Calculated properties

Crystal & Symmetry & Case & Functional & ΔE_sub [eV] \\
\hline
ZnSiP2 & R3m & Ge substituting for P (next to 1 Si and 3 Zn), 1 in 14 & SevenNet-0 (machine-learned potential) & 0.79 \\